rhombohedral Al2 Co2 Ni1 [R3m] by PET-OMat-S (machine-learned potential) -> elastic constant C44 64.36 GPa, Poisson's ratio (Hill average) 0.321, longitudinal speed of sound in a polycrystal 6.110 km/s, transverse speed of sound in a polycrystal 3.136 km/s, elastic Debye temperature 459.8 K
tetragonal ordered PdS0.5Se0.5 [P-4m2] by PET-OMAD-S (machine-learned potential) -> elastic constant C44 8.02 GPa, Poisson's ratio (Hill average) 0.435, longitudinal speed of sound in a polycrystal 4.004 km/s, transverse speed of sound in a polycrystal 1.355 km/s, elastic Debye temperature 169.7 K
T2-MgAl2C2 by PET-OMAD-S (machine-learned potential) -> elastic constant C44 85.57 GPa, Poisson's ratio (Hill average) 0.239, longitudinal speed of sound in a polycrystal 9.226 km/s, transverse speed of sound in a polycrystal 5.404 km/s, elastic Debye temperature 793.9 K
rhombohedral ordered Sc0.625Ga0.375N [R-3m] by PET-MAD-S 1.6 (machine-learned potential) -> elastic constant C44 100.2 GPa, Poisson's ratio (Hill average) 0.272, longitudinal speed of sound in a polycrystal 8.415 km/s, transverse speed of sound in a polycrystal 4.710 km/s, elastic Debye temperature 711.5 K
rhombohedral ordered In0.2Ga0.8As [R3m] by GFN1-xTB (tight binding) -> elastic constant C44 22.21 GPa, Poisson's ratio (Hill average) 0.305, Vickers hardness (empirical estimate) 3.942 GPa, longitudinal speed of sound in a polycrystal 4.203 km/s, transverse speed of sound in a polycrystal 2.228 km/s, elastic Debye temperature 256.1 K
cubic In1 Mn4 Nb1 [F-43m] by HSE12s -> elastic constant C44 71.68 GPa, largest spin moment on one atom 4.301 μB, Poisson's ratio (Hill average) 0.164, longitudinal speed of sound in a polycrystal 5.023 km/s, transverse speed of sound in a polycrystal 3.185 km/s, elastic Debye temperature 392.5 K
In3GaAl2N6 [P3m1] by PET-OMAD-S (machine-learned potential) -> elastic constant C44 57.75 GPa, Poisson's ratio (Hill average) 0.305, Vickers hardness (empirical estimate) 10.57 GPa, longitudinal speed of sound in a polycrystal 6.533 km/s, transverse speed of sound in a polycrystal 3.462 km/s, elastic Debye temperature 488.8 K
rhombohedral Bi1 F6 Rh1 [R-3] by SevenNet-0 (machine-learned potential) -> elastic constant C44 29.27 GPa, Poisson's ratio (Hill average) 0.134, longitudinal speed of sound in a polycrystal 2.825 km/s, transverse speed of sound in a polycrystal 1.836 km/s, elastic Debye temperature 237.2 K
rhombohedral Nb1 O3 Tl1 [R3m] by DFT-PBEsol -> elastic constant C44 16.89 GPa
rhombohedral As3 Ga4 In3 P4 [R3m] by PET-MAD-S 1.6 (machine-learned potential) -> elastic constant C44 31.61 GPa, Poisson's ratio (Hill average) 0.271, Vickers hardness (empirical estimate) 5.379 GPa
cubic Cu2 Mg1 Y1 [Fm-3m] by DFT-PBEsol -> elastic constant C44 25.27 GPa, Drude plasma energy (mean over directions) 5.611 eV, resistivity times mean free path, ρλ (mean over directions) 8.971 10⁻¹⁶ Ω m², Poisson's ratio (Hill average) 0.355, longitudinal speed of sound in a polycrystal 4.432 km/s, transverse speed of sound in a polycrystal 2.100 km/s
tetragonal Au1 Ba4 Zn1 [P4/mmm] by PET-OMat-S (machine-learned potential) -> elastic constant C44 7.14 GPa, Poisson's ratio (Hill average) 0.260, longitudinal speed of sound in a polycrystal 2.307 km/s, transverse speed of sound in a polycrystal 1.313 km/s, elastic Debye temperature 123.9 K
tetragonal Al1 Mo1 Nb1 Ta1 [P4mm] by MACE-MPA-0 (machine-learned potential) -> elastic constant C44 63.64 GPa, Poisson's ratio (Hill average) 0.324, longitudinal speed of sound in a polycrystal 5.173 km/s, transverse speed of sound in a polycrystal 2.643 km/s, elastic Debye temperature 343.9 K
trigonal Hg3 S2 Te4 Zn3 [P3m1] by MACE-MPA-0 (machine-learned potential) -> elastic constant C44 14.12 GPa, Poisson's ratio (Hill average) 0.344, longitudinal speed of sound in a polycrystal 3.106 km/s, transverse speed of sound in a polycrystal 1.514 km/s, elastic Debye temperature 162.8 K
Al3PAs2 [P63mc] by PET-MAD-S 1.6 (machine-learned potential) -> elastic constant C44 34.65 GPa, Poisson's ratio (Hill average) 0.255, Vickers hardness (empirical estimate) 6.435 GPa, longitudinal speed of sound in a polycrystal 6.288 km/s, transverse speed of sound in a polycrystal 3.608 km/s, elastic Debye temperature 425.0 K
tetragonal Al1 Pd1 Ta1 [I4mm] by PET-OMat-S (machine-learned potential) -> elastic constant C44 108.1 GPa, Poisson's ratio (Hill average) 0.304, longitudinal speed of sound in a polycrystal 4.972 km/s, transverse speed of sound in a polycrystal 2.640 km/s, elastic Debye temperature 350.6 K